First-principles data

Al2As2GaP (Cm, No. 8), (010) surface plane, thickness t = 4.0 Å
functional: PET-MAD-S 1.6+D3(BJ) (machine-learned potential)
surface energy γ: 0.81 J/m²